Simulation summary

Q: What does RPBE//rev-vdW-DF2 give for the reaction CH2CCH* + O* → CHCCH* + OH* on the Ru(10-11) surface?
A: The activation barrier from the separately adsorbed reactants is 1.46 eV.

Task: estimate the rev-vdW-DF2 result for the reaction MoO(OH)Cl2* + H* → MoOCl2* + H2O* on Mo(321) (remark: this method missed its lab check; only an estimate, as no saddle converged; further bonds break past the saddle).
Answer: activation barrier from the separately adsorbed reactants 1.87 eV